Calculated properties

[G0W0@ωB97X-D3(BJ)//ωB97X-D3(BJ)] gaseous NiF, name: nickel monofluoride (remark: not checked against measurements): EB of occupied level 7 (numbered from the HOMO, degenerate levels grouped) = 13.0 eV, EB of occupied level 8 (numbered from the HOMO, degenerate levels grouped) = 13.4 eV, EB of occupied level 9 (numbered from the HOMO, degenerate levels grouped) = 33.0 eV
[G0W0@ωB97X-D3(BJ)//ωB97X-D3(BJ)] gaseous PtCl2(cod), name: dichloro(1,5-cyclooctadiene)platinum (remark: not checked against measurements): EB of occupied level 7 (numbered from the HOMO, degenerate levels grouped) = 11.5 eV, EB of occupied level 8 (numbered from the HOMO, degenerate levels grouped) = 12.0 eV, EB of occupied level 9 (numbered from the HOMO, degenerate levels grouped) = 12.2 eV, EB of occupied level 10 (numbered from the HOMO, degenerate levels grouped) = 12.4 eV, EB of occupied level 11 (numbered from the HOMO, degenerate levels grouped) = 12.7 eV, EB of occupied level 12 (numbered from the HOMO, degenerate levels grouped) = 12.8 eV
[G0W0@ωB97X-D3(BJ)//ωB97X-D3(BJ)] gaseous Rh(dmae)2, name: bis(2-dimethylaminoethoxo)rhodium (remark: not checked against measurements): EB of occupied level 7 (numbered from the HOMO, degenerate levels grouped) = 9.0 eV, EB of occupied level 8 (numbered from the HOMO, degenerate levels grouped) = 9.2 eV, EB of occupied level 9 (numbered from the HOMO, degenerate levels grouped) = 9.8 eV, EB of occupied level 10 (numbered from the HOMO, degenerate levels grouped) = 10.3 eV, EB of occupied level 11 (numbered from the HOMO, degenerate levels grouped) = 10.4 eV, EB of occupied level 12 (numbered from the HOMO, degenerate levels grouped) = 11.5 eV
[G0W0@ωB97X-D3(BJ)//ωB97X-D3(BJ)] gaseous FeF, name: iron monofluoride (remark: not checked against measurements; a ground state's spin is unsure): EB of occupied level 7 (numbered from the HOMO, degenerate levels grouped) = 14.5 eV, EB of occupied level 8 (numbered from the HOMO, degenerate levels grouped) = 15.4 eV, EB of occupied level 9 (numbered from the HOMO, degenerate levels grouped) = 16.3 eV, EB of occupied level 10 (numbered from the HOMO, degenerate levels grouped) = 34.8 eV
[G0W0@ωB97X-D3(BJ)//ωB97X-D3(BJ)] gaseous Zn(SH), name: (sulfanyl)zinc (remark: not checked against measurements): EB of occupied level 7 (numbered from the HOMO, degenerate levels grouped) = 21.9 eV
[G0W0@ωB97X-D3(BJ)//ωB97X-D3(BJ)] gaseous SnCl2(OtBu), name: (tert-butoxo)dichlorotin (remark: not checked against measurements): EB of occupied level 7 (numbered from the HOMO, degenerate levels grouped) = 12.0 eV, EB of occupied level 8 (numbered from the HOMO, degenerate levels grouped) = 12.1 eV, EB of occupied level 9 (numbered from the HOMO, degenerate levels grouped) = 12.4 eV, EB of occupied level 10 (numbered from the HOMO, degenerate levels grouped) = 12.8 eV, EB of occupied level 11 (numbered from the HOMO, degenerate levels grouped) = 12.9 eV, EB of occupied level 12 (numbered from the HOMO, degenerate levels grouped) = 13.3 eV
[G0W0@ωB97X-D3(BJ)//ωB97X-D3(BJ)] gaseous SiF2(OMe), name: difluoro(methoxo)silicon (remark: not checked against measurements): EB of occupied level 7 (numbered from the HOMO, degenerate levels grouped) = 16.0 eV, EB of occupied level 8 (numbered from the HOMO, degenerate levels grouped) = 16.5 eV, EB of occupied level 9 (numbered from the HOMO, degenerate levels grouped) = 16.5 eV, EB of occupied level 10 (numbered from the HOMO, degenerate levels grouped) = 16.7 eV, EB of occupied level 11 (numbered from the HOMO, degenerate levels grouped) = 17.0 eV, EB of occupied level 12 (numbered from the HOMO, degenerate levels grouped) = 17.7 eV
[G0W0@ωB97X-D3(BJ)//ωB97X-D3(BJ)] gaseous VF3, name: vanadium trifluoride (remark: not checked against measurements): EB of occupied level 7 (numbered from the HOMO, degenerate levels grouped) = 16.6 eV, EB of occupied level 8 (numbered from the HOMO, degenerate levels grouped) = 17.0 eV, EB of occupied level 9 (numbered from the HOMO, degenerate levels grouped) = 36.5 eV, EB of occupied level 10 (numbered from the HOMO, degenerate levels grouped) = 36.9 eV
[G0W0@ωB97X-D3(BJ)//ωB97X-D3(BJ)] gaseous C(OH), name: hydroxocarbon (remark: not checked against measurements): EB of occupied level 7 (numbered from the HOMO, degenerate levels grouped) = 22.5 eV, EB of occupied level 8 (numbered from the HOMO, degenerate levels grouped) = 23.0 eV, EB of occupied level 9 (numbered from the HOMO, degenerate levels grouped) = 35.2 eV
[G0W0@ωB97X-D3(BJ)//ωB97X-D3(BJ)] gaseous Si(OH)(OMe)2, name: hydroxodimethoxosilicon (remark: not checked against measurements): EB of occupied level 7 (numbered from the HOMO, degenerate levels grouped) = 13.7 eV, EB of occupied level 8 (numbered from the HOMO, degenerate levels grouped) = 14.1 eV, EB of occupied level 9 (numbered from the HOMO, degenerate levels grouped) = 15.3 eV, EB of occupied level 10 (numbered from the HOMO, degenerate levels grouped) = 15.6 eV, EB of occupied level 11 (numbered from the HOMO, degenerate levels grouped) = 15.7 eV, EB of occupied level 12 (numbered from the HOMO, degenerate levels grouped) = 16.0 eV
[G0W0@ωB97X-D3(BJ)//ωB97X-D3(BJ)] gaseous NI, name: nitrogen monoiodide (remark: not checked against measurements): EB of occupied level 7 (numbered from the HOMO, degenerate levels grouped) = 24.7 eV, EB of occupied level 8 (numbered from the HOMO, degenerate levels grouped) = 26.8 eV
[G0W0@ωB97X-D3(BJ)//ωB97X-D3(BJ)] gaseous Ga(PH3), name: (phosphine)gallium (remark: not checked against measurements): EB of occupied level 7 (numbered from the HOMO, degenerate levels grouped) = 14.4 eV, EB of occupied level 8 (numbered from the HOMO, degenerate levels grouped) = 21.4 eV, EB of occupied level 9 (numbered from the HOMO, degenerate levels grouped) = 25.4 eV